Calculated properties

TiPtSTe3 (Pm); PBE+D3(BJ); energy of formation: -0.63 eV per atom
orthorhombic ordered Ga0.5Al0.5N (C222), neutral point defect N_i, 32-atom supercell under -1.5% (110) biaxial strain ({100} of the parent cubic lattice); PBEsol; largest shift of a host atom: 0.658 Å